DFT results

Within r2SCAN, a suspended (110)-oriented film, 1.06 nm in thickness, of cubic IrAl [Pm-3m] (5 layers of atoms, upper face decorated with ordered chlorine adatoms (7.9 nm⁻²), J ∥ [001], T = 300 K) (remark: not checked against measurements; the adsorbed atoms are so close that they probably repel and overlap) is found to have a ballistic conductance per unit width of 9.05 G₀/nm, a ballistic Landauer conductance per cross-sectional area G/A of 0.662 ×10¹⁵ S/m², a ballistic conductance per unit area relative to bulk of 2.05, an electrical conductivity normalized to the bulk value for the same constant relaxation time of 1.91 and a ballistic conductance relative to the clean film along the same crystal direction of 0.838. Within r2SCAN+rVV10, pseudomorphic Nb on monolayer WS2 (3 monolayers) is found to have a work function Φ of 4.35 eV, a shortest distance between the first layer and substrate S atoms of 2.47 Å, a net Bader charge per atom of the first layer of 0.57 e, a surface-layer spin moment per atom, magnitude, from Hirshfeld analysis of 0.30 μB and a d-band center of the top layer relative to the Fermi level of 0.95 eV. Within harmonic transition-state theory on optB88-vdW//rev-vdW-DF2, the surface reaction CH3OH(ads) + F(ads) → CH3O(ads) + HF(ads) on Ir(111) bearing 11.6 preadsorbed F per nm² (cell cross-section 1.03 nm^2) (remark: the same calculation in rev-vdW-DF2 missed its lab check on clean surfaces' barriers; only an estimate, as no saddle converged; may be too fast, as any rise to the separated fragments isn't counted) is found to have a log10 of the forward rate constant in s⁻¹ at 200 °C, per site at unit coverages of 8.5, a log10 of the forward rate constant in s⁻¹ at 300 °C, per site at unit coverages of 9.4 and a log10 of the forward rate constant in s⁻¹ at 400 °C, per site at unit coverages of 9.9. Within r2SCAN + T-matrix and Boltzmann transport, a platinum-for-silicon substitution in beta-Si3N4 [P63/m] (off-centre Pt configuration, q = -4, n_def = 1 × 10^20 cm^-3, phonon–electron scattering omitted, directional avg.) (remark: this method missed its lab check on dopants that give free carriers; the defect's scattering is probably a little low; this method makes the pure crystal's conductivity far too high; a defect's relative effect may be much too large) is found to have a relative decrease in lattice thermal conductivity κL at 300 K of 79 %. Within rev-vdW-DF2, one O atom filling a single Si vacancy 2.1 Å beneath the Sc-terminated (010) facet of ScSi (axes c < a < b, O relaxes off the site) (remark: this method missed its lab check on pure metals) is found to have a formation energy of substitutional O on the Si site relative to H2O(g) − H2(g) and Si(s) of -0.18 eV and a seg. energy (ref. like site at depth 5.4 Å, negative favors this site) of -0.25 eV. Within HSE06 (partly with r2SCAN force constants) + T-matrix and Boltzmann transport, a tantalum-for-indium substitution in c-In2O3 (In site with C2 symmetry, charge state +2, free-carrier scattering neglected, defect concentration 1 × 10²⁰ cm⁻³) (remark: the same calculation in r2SCAN missed its lab check on dopants that give free carriers) is found to have a mean phonon-defect scattering rate τ⁻¹ at 0.5 THz from the mass perturbation VM alone of 0.0050 ns⁻¹, a mean phonon-defect scattering rate τ⁻¹ at 1 THz from the mass perturbation VM alone of 0.086 ns⁻¹, a mean phonon-defect scattering rate τ⁻¹ at 1.5 THz from the mass perturbation VM alone of 0.53 ns⁻¹, a mean phonon-defect scattering rate τ⁻¹ at 2 THz from the mass perturbation VM alone of 2.4 ns⁻¹, a mean phonon-defect scattering rate τ⁻¹ at 3 THz from the mass perturbation VM alone of 19 ns⁻¹ and a mean phonon-defect scattering rate τ⁻¹ at 4 THz from the mass perturbation VM alone of 23 ns⁻¹. Within LAK on r2SCAN+rVV10 geometries, Ta-doped 2H-MoTe2 (P63/mmc, 12.5% of Mo sites substituted, 1.6×10²¹ cm⁻³) (layered bulk crystal, periodic neutral dopants, pristine r2SCAN+rVV10 cell, no SOC) (remark: not checked against measurements; the band is ill-defined at some k-points) is found to have a Fermi-surface band velocity as a fraction of the undoped band's, corrected for folding by the dopant superlattice of 0.95, an unfolded-band spectral weight at kF of 73 %, a tantalum admixture in the band at the Fermi energy of 10 % and a host band weight on the substitution site before doping (at the Fermi surface) of 10 %. Within scalar-relativistic r2SCAN, an isolated pair of neutral Ni and La atoms (lowest electronic state found, spin-unrestricted) is found to have a number of spin-up minus spin-down electrons with the atoms 0.7 Å apart of 3, a number of spin-up minus spin-down electrons with the atoms 0.8 Å apart of 1, a number of spin-up minus spin-down electrons with the atoms 0.9 Å apart of 1, a number of spin-up minus spin-down electrons with the atoms 1 Å apart of 1, a number of spin-up minus spin-down electrons with the atoms 1.1 Å apart of 1 and a number of spin-up minus spin-down electrons with the atoms 1.2 Å apart of 1. cubic GaAs [F-43m] (under [110] uniaxial compressive stress) was studied in RPBE (remark: past the first instability in r2SCAN), where its compressive true stress σ_true at 16% compressive strain equals 20.5 GPa, its compressive true stress σ_true at 17% compressive strain equals 20.2 GPa and its compressive true stress σ_true at 18% compressive strain equals 18.2 GPa. Substitutional Zr on the Rh site at the 1/2⟨110⟩ 60° dislocation in cubic Rh [Fm-3m] (b = 1/2⟨110⟩, ξ ∥ ⟨110⟩, (111) glide plane, defect repeated periodically every 8.0 Å along the line) was studied in PBEsol (remark: the same calculation in r2SCAN missed its lab check in other metals), where its Eb to the dislocation, positive if attractive equals 0.78 eV. Within ωB97M-V//ωB97X-D3(BJ), the gas-phase dissociative ionization e⁻ + GaH2(NHtBu) → GaH2⁺ + NHtBu + 2 e⁻ (remark: not checked against measurements) is found to have a thermodynamic threshold (T = 0 K) of 10.66 eV. Within transition-state theory on optB88-vdW//r2SCAN+rVV10, the reaction MoOF4 → MoOF3* + F* at a full inhibitor layer of acetic acid (bound by AcOH + OH* → C2H3O2* + H2O; 5.4 per nm²), less one molecule per cell, on amorphous Al2O3 with 7.2×10¹⁴ OH/cm² (1.11 nm² slab cell, gas phase at 10 Pa) (remark: not checked against measurements; one patch of a glass that a learned potential made; the reference layer relaxed to a lower form; the slab has a lower form; with estimated vibrations) is found to have a log10[k(400 °C)/s⁻¹] for the adsorbed precursor state reacting of 2.2. the gas-phase reaction HfCl3(OEt) → HfHCl3 + MeCHO was studied in transition-state theory on ωB97M(2)//PBE0-D3(BJ) (remark: not checked against measurements; the saddle lies below the separated products), where its log10 k∞ (s⁻¹) at 200 °C equals -11.4, its log10 k∞ (s⁻¹) at 300 °C equals -6.5 and its log10 k∞ (s⁻¹) at 400 °C equals -3.5. a β-Ga2O3 film (C2/m phase, (010) orientation, free-standing, 3 cation layers) (orientation given in the axes of a 12.2 × 3.0 × 5.8 Å cell, both faces clean) was studied in r2SCAN+rVV10 (remark: not checked against measurements; the film left that phase as it relaxed, and what it became depends on the search; the k-mesh can miss a band edge), where its ionization energy averaged over both surfaces equals 7.81 eV, its electron affinity χ (two-surface average) equals 5.00 eV and its theoretical E_gap (counting any surface states) equals 2.8 eV. A Ga atom (neighbours O at 1.82, 1.83 and 1.86 Å; H at 1.62 Å; nearest metal Ga at 3.06 Å; 1.62 Å from the defect) at an O vacancy holding two H (charge +2; as one H on metal and a hydroxyl; the missing O was bonded to 2 In and 1 Ga; nearest metals Ga at 1.8 Å, In at 2.3 Å, In at 2.4 Å, Ga at 3.2 Å and In at 3.4 Å) in a-InGaZnO4 (low density, 5.24 g/cc) was studied in LAK ΔSCF on r2SCAN geometries (remark: not checked against measurements; a learned potential made the glass; without the cell's charged background, about 0.2 eV higher per unit of positive charge), where its core-electron binding energy shift ΔCEBE of Ga 2p from the Ga mean in the defect-free film equals 0.46 eV. ruthenium in place of an molybdenum atom in amorphous MoN (unweighted average over sites) was studied in r2SCAN (remark: not checked against measurements; a learned potential made the glass; only 2 sites gave a value; sites were chosen for an easy hop of the host's atom), where its vacancy binding energy, Eb, with a neighbouring Mo vacancy (positive if attractive) equals 0.06 eV and its ΔQ relative to Mo self-diffusion (ΔEm − Eb, vacancy mechanism, Eb > 0 for attraction) equals -0.36 eV. Within HSE06, polar o-Hf0.75Zr0.25O2 with 12.5% of the cations replaced by La and 3.12% of the O sites left vacant as compensation (fully relaxed Hf21Zr7La4O62 supercell, one special quasi-random structure) (remark: not checked against measurements; the polar phase is strongly distorted) is found to have a theoretical E_gap (counting any defect levels) of 5.4 eV. A hydrogen interstitial defect in baddeleyite-type HfO2 (charge +1, C1 symmetry, local vibrational mode: the 2nd highest of 2, a bend or wag of H across its bond to O) was studied in RPBE at r2SCAN's lattice, where its harmonic vibrational frequency equals 919 cm-1. Within ωB97X-D3(BJ), the reactant complex of the gas-phase reaction Si(CH3)3(N(CH3)2) + C6H5OH → Si(CH3)3(OC6H5) + HN(CH3)2 (singlet; second reactant: a molecular model of a phenolic hydroxyl; surface modeled: an oxidised carbon mask, or a resist) is found to have a H–N distance (bond formed in the reaction) of 1.83 Å and a Mayer bond index of the H-N bond that the reaction creates of 0.07. the reaction of aqueous HF plus H3O⁺ that breaks the Zr–N bond in a Zr(OH)3-NHZr(OH)3 cluster representing the oxidized surface of zirconium nitride (with 3 extra waters treated explicitly, 1 mol L⁻¹ preassembled etchant, metal first coordinates the incoming group) was studied in LC-ωPBE-D3(BJ)/SMD//B3LYP-D4 (remark: this method missed its lab check; rough, as its top isn't a saddle; the metal has fewer neighbors than in many solids, so may react far more easily than its film; the metal may hold too few waters; ωB97M-V's barriers on metals are below measured ones; forms with a further bridge, which can be much lower, were left out), where its Gibbs free energy barrier at 25 °C (largest rise from the reactants or any preceding minimum) equals 58.8 kJ/mol and its log₁₀(k_TST/s⁻¹) per bond (25 °C, [preassociated etchant] = 1 M) equals 2.5. the aqueous cleavage of the Si-N bond of Si(NH2)3-NHSiH3 (a cluster model of silicon nitride) by water (helped by NH4⁺) (3 further explicit waters, etchant at 1 mol/L, associative path) was studied in ωB97M-V/SMD//B3LYP-D4 (remark: this method missed its lab check), where its relative Gibbs energy of TS4 (hydrogen transfer, 25 °C, separated reactants taken as zero) equals 22.6 kJ/mol, its ΔG of adduct intermediate IM4 with respect to the separate reactants at 25 °C equals 14.3 kJ/mol, its relative Gibbs energy of TS5 (H transfer, 25 °C, separated reactants = 0) equals 25.7 kJ/mol, its Gibbs free energy at 25 °C of adduct intermediate Int5 referenced to the infinitely separated reactants equals 11.6 kJ/mol, its free energy of the sixth transition state (Si-N bond breaking) relative to the isolated reactants at 25 °C equals 14.6 kJ/mol and its free energy of the product complex with respect to the isolated reactants at 25 °C equals -68.4 kJ/mol. Within rev-vdW-DF2//r2SCAN+rVV10, (2,4-dimethylpentadienyl)(ethylcyclopentadienyl)ruthenium adsorbed on Si(100)-2×1:H, with a single H on every dimer atom (simulation cell cross-section 1.18 nm²) (remark: not checked against measurements; crowded by its periodic images) is found to have an adsorption energy of the intact molecule, negative when bound of -0.63 eV. one absorbed water molecule (undissociated or split into a hydroxyl pair) in an amorphous oxide with cation ratio In:Ga:Zn = 5:1:6 (averaged over sites lining the voids) was studied in HISS (remark: a learned potential made the glass; not checked against measurements, and a related check on crystals missed), where its energy of the dissociated state (two OH groups) relative to the molecular state equals -0.63 eV. An O atom (bonded to 1 Ti at 1.94 Å and 2 Hf at 2.02 to 2.29 Å; 5.2 Å from the defect's centre; 2.0 Å into the monoclinic HfO2(010) from the electrode's outer plane) at an O vacancy (4.3 Å into the monoclinic HfO2(010) from the electrode's outer plane) in a stack of monoclinic HfO2(010) between TiN(001) electrodes with 3.7 more O per nm² was studied in r2SCAN ΔSCF (remark: atoms' shifts narrowly missed their lab check; one small model of the interface; includes a wider rearrangement of the stack), where its XPS binding-energy shift of O 1s from the same atom's defect-free value equals 0.40 eV.